At the DFT-r2SCAN level, Zr₃Cu₂AuAl₃ in No. 189 shows a R(450 nm) of 52 %, a R(550 nm) of 52 %, a R(633 nm) of 55 % and a R(650 nm) of 55 %. At the DFT-r2SCAN level, ScTiSn in No. 129 shows a mean Ti spin magnetic moment including the spin polarization it induces of 0.88 μB. According to r2SCAN+rVV10, LaIn₃Se₆ in No. 11 has a density of states effective mass for electrons of 0.13 m0, an effective density of states in the conduction band at 300 K of 1.2e+18 cm⁻³, an energy difference between the first and second conduction bands of 0.48 eV, a hole mass of 1.1 m0, a hole DOS effective mass of 2.3 m0 and a hole effective density of states (Nv) at 300 K of 8.7e+19 cm⁻³. According to DFT-r2SCAN, TmMgGa in P-62m has an avg. Bader vol. (Tm) of 18.6 Å³, an avg. Bader vol. (Mg) of 7.4 Å³ and an avg. Bader vol. (Ga) of 38.8 Å³. According to r2SCAN+rVV10, Ba8As5Cl in I-4 has a volume per atom of 34.7 A^3/atom. At the DFT-r2SCAN level, NbVCrMn in F-43m shows a bare Drude plasma energy of 5.07 eV, an energy of the lowest-lying plasmon of 10.49 eV, an absorptance averaged over the solar spectrum in the opaque limit of 40 %, a daylight transmittance of a 10 nm film of 15 % and a ⟨ε_2^inter⟩ (800–2500 nm) of 32. According to DFT-r2SCAN, Sc6AgZn3 in P21/m has a mean atoms-in-molecules (AIM) charge on Sc of 1.32 e, a mean atoms-in-molecules (AIM) charge on Ag of -2.36 e and a mean atoms-in-molecules (AIM) charge on Zn of -1.85 e. At the r2SCAN+U level, CoFeCrO₄ in No. 76 shows a hole eff. mass (ab plane) of 7.3 m0 and a c-axis hole mass m_h,c of 9.2 m0.